Calculated properties

When Sr₂Rh₃CuGa₄ (space group P4̄m2, tetragonal) is calculated with r²SCAN, the permittivity at 633 nm (ε1) is -7.8 and the permittivity at 633 nm (ε2) is 14.
We ran r²SCAN on Zr₂SiAsS₂ (space group P4̄m2, tetragonal) and found that its permittivity at 633 nm (ε1) is 9.6 and its permittivity at 633 nm (ε2) is 12.
We ran r²SCAN on Y₂Pt₄Ga₃Al (space group P4̄m2, tetragonal) and found that its permittivity at 633 nm (ε1) is -6.4 and its permittivity at 633 nm (ε2) is 13.
We ran r²SCAN on InGa2Ge2 (space group I4/mmm) and found that its permittivity at 633 nm (ε1) is -7.0 and its permittivity at 633 nm (ε2) is 45.